First-principles data

Calculations on C12H11HgI2N3O2 (P-1, triclinic) with r²SCAN+rVV10 yield a nearest neighbours (N–H) of 1.01 Å, a nearest neighbours (C–H) of 1.08 Å, a nearest neighbours (C–O) of 1.23 Å, a nearest neighbours (C–N) of 1.33 Å, a nearest neighbours (Hg–N) of 2.51 Å and a nearest neighbours (Hg–I) of 2.66 Å.
With r2SCAN, we obtain for Au7Zn3Ga (C2/m, monoclinic) a nearest neighbours (Au–Ga) of 2.46 Å and a nearest neighbours (Au–Zn) of 2.58 Å.